compound, system, theory, remark, "log10 of the net rate per site in s⁻¹, ignoring competing reactions (150 °C)", "log10 of the net rate per site in s⁻¹, ignoring competing reactions (250 °C)", "log10 of the net rate per site in s⁻¹, ignoring competing reactions (350 °C)", "log10 of the net rate per site in s⁻¹, ignoring competing reactions (450 °C)"
"methylated amorphous SiO2 (a model of SiOCH), with 2.8 Si-CH3 and 1.4 OH per nm²", "reaction OH* + nPrCOOH → C4H7O2* + H2O (nPrCOOH = butanoic acid), 1.45 nm² cell, gas at 10 Pa", transition-state theory on ωB97M-V//r2SCAN+rVV10, r2SCAN+rVV10 missed its lab check on sticking probabilities; one patch of a glass that a learned potential made; the slab may have a lower form, -0.8, -1.0, -1.1, -1.1